DFT results

WSSe (P-6m2) by r²SCAN+D3(BJ) => electron band mass 0.42 m₀
Zr5CaN6 (C2/m), (010) surface plane, film 9.7 angstroms in thickness by GGA-PBEsol => electron work function 2.90 eV
IrRh6Zn (P4/mmm), neutral Rh vacancy (next to 8 Rh and 4 Zn), 32-atom cell by GGA-PBEsol => N(E) within ~0.4 eV of E_F 1.101 states/eV per atom
AgScSe2 (P-3m1), titanium incorporated on the scandium sublattice, site fraction 1/9 by HSE06 hybrid DFT (remark: doubtful) => theoretical largest gap near E_F 1.236 eV
AlZnCu2Te4 (I-42m), chlorine incorporated on the tellurium sublattice, site fraction 1/16 by vdW-DF3-opt1 (remark: doubtful: it includes the strain energy of another functional's geometry) => substitutional energy -0.86 eV
Al2InPSb2 (Imm2) by r2SCAN meta-GGA => electron band mass 0.21 m₀
CuMg3Sr (P2_1/m), neutral strontium vacancy, periodic cell with 60 atoms by HSE06 hybrid DFT => N(E) within ~0.4 eV of E_F 0.462 states/eV per atom
Ga5NP2As2 (Imm2), neutral phosphorus vacancy, 30-atom supercell, referenced to the pure elements by PET-MAD-S 1.6 (machine-learned potential) => formation enthalpy 3.06 eV
RbCdInIBr5 (P1) by GGA-PBEsol => bulk modulus K 12 GPa
TlCs2Cl5 (I4mm), neutral cesium vacancy, periodic cell with 32 atoms by r2SCAN meta-GGA => total spin moment m_s of the cell 1 Bohr magnetons, largest local spin magnetic moment μ_spin 0.062 Bohr magnetons
HfLaAs2 (R-3m) by GGA-PBEsol => cell volume per atom 23.2 Å³ per atom
UN2 (Fm-3m), (111) surface, 18.1 Å film by mTASK => electron affinity (EA) 3.95 eV
Cu3Co3Ta2 (Cm), (010) surface plane, film 9.0 angstroms in thickness by PET-OMat-S (machine-learned potential) => surface energy per unit area 2.31 J m-2
Mg3Ga, (111) film, about 12 Å thick, with In for the outermost Ga by MVS (remark: doubtful) => N(E) within ~0.2 eV of E_F 0.296 states/eV per atom
Ga2Zn2Y (P4/nmm), neutral gallium vacancy (4-fold site), periodic cell with 30 atoms by r2SCAN meta-GGA => mean radial shift ⟨Δr⟩ of the defect's first neighbours (negative if inward) -0.254 Å, maximum displacement of a host atom from its unrelaxed position 0.254 Å
AuMg2Sr (Cmcm) by r2SCAN meta-GGA => cell volume per atom 26.2 Å³ per atom
IrRb2O2F4 (C2/m), (110) surface plane, film 15.5 angstroms in thickness by GGA-PBEsol => N(E) within ~0.2 eV of E_F 0.559 states/eV per atom, degree of spin polarisation around E_F 98.85 %, largest local spin magnetic moment μ_spin 0.346 Bohr magnetons
ordered ZnS0.8Te0.2 (I-4), (100) surface plane, film 8.7 angstroms in thickness by HSE06 hybrid DFT => ionization potential 6.22 eV
WMoRu3Co3 (P-6m2), Ni substituting for Ru, 1 in 9 by GGA-PBEsol => substitutional energy -0.24 eV
ZnPd3O6 (Cmmm), neutral palladium vacancy (4-fold site), periodic cell with 40 atoms by r2SCAN meta-GGA => total spin moment m_s of the cell 1.999 Bohr magnetons, largest local spin magnetic moment μ_spin 0.332 Bohr magnetons
NbMnCdZnO6 (P1) by TM (remark: doubtful: it includes the strain energy of another functional's geometry) => formation energy from the elements -1.90 eV atom⁻¹
chalcopyrite GaAgTe2, tantalum incorporated on the silver sublattice, site fraction 1/8 by r2SCAN meta-GGA => substitutional energy 3.04 eV
NbPd2, (110) film, about 9 Å thick, with Ta for the outermost Nb by HSE06 hybrid DFT => theoretical band gap 0.00 eV
ordered Ta0.125Nb0.875 (I4/mmm), (100) surface plane, film 11.6 angstroms in thickness by MACE-MPA-0 (machine-learned potential) => surface energy per unit area 2.07 J m-2
RuIr3 (P4/mmm), Pd substituting for Ir (next to 8 Ir and 4 Ru), 1 in 24 by GGA-PBEsol => substitutional energy 0.51 eV
KNaLi4Ag2I8 (Cm) by GGA-PBEsol => orientationally averaged effective hole mass (harmonic average) 1.670 m₀, shear modulus (VRH average) 2.38 GPa, VRH Young's modulus 6.80 GPa, highest zone-center phonon frequency of the computed cell 320.7 cm⁻¹, formation energy referenced to the Aem2 phases of NaLi2AgI4 and KLi2AgI4 2.888 meV per atom, ν_VRH 0.427
Al5In2AsSb6 (Imm2), neutral antisite indium on the aluminum sublattice (site 2 of 5), periodic cell with 28 atoms by AK13 => theoretical largest gap near E_F 1.439 eV, theoretical energy separation between the highest filled and lowest empty states 1.439 eV
IrMg2Si2 (P4/mbm), neutral native iridium interstitial, 40-atom supercell, referenced to the pure elements by DFT-LDA (remark: doubtful: it includes the strain energy of another functional's geometry) => formation enthalpy -0.66 eV
Ru2Y5O12 (C2/m), iron incorporated on the ruthenium sublattice, site fraction 1/4 by r2SCAN meta-GGA (remark: doubtful: two programs disagree under PBEsol) => substitutional energy -0.72 eV
Ag7Pd2 (P-31m), (0001) surface plane, film 20.8 angstroms in thickness by GGA-PBEsol => surface energy per unit area 1.04 J m-2
Zn2AgMgSe4 (I-42m), neutral antisite silver on the magnesium sublattice, 32-atom supercell, referenced to the pure elements by r2SCAN meta-GGA => formation enthalpy 2.80 eV
Ag3SeF2 (Immm), neutral selenium vacancy, periodic cell with 30 atoms by r2SCAN meta-GGA => N(E) within ~0.4 eV of E_F 0.203 states/eV per atom